Calculated properties

With DFT-r2SCAN, we obtain for gamma-BaP₂O₆ a static dielectric constant ε_0 of 7.
With HSE06+SOC, we obtain for negative charge carriers (e⁻) in triclinic Ba(AsF₆)F (No. 2) a Seebeck coefficient at 900 K and a carrier concentration of 1e+18 cm⁻³ of -624 μV K⁻¹, a Seebeck coefficient at 900 K and a carrier concentration of 1e+19 cm⁻³ of -427 μV K⁻¹, a Seebeck coefficient at 900 K and a carrier concentration of 1e+20 cm⁻³ of -234 μV K⁻¹ and a Seebeck coefficient at 900 K and a carrier concentration of 1e+21 cm⁻³ of -74 μV K⁻¹.